Formula & Symmetry & Case & Theory & Result \\
\hline
Rb₂LiAlH₆ & Fm3̄m & - & BLYP+D3 & theoretical widest band gap in the vicinity of the Fermi level 2.621 eV; theoretical energy of the lowest unoccupied state relative to the highest occupied state 2.621 eV \\
Ca2Pt6Si3 & P31m & As substituting for Si, 1 in 9 & PBEsol & average DOS within approximately ±0.4 eV of the Fermi level 0.407 states/eV per atom \\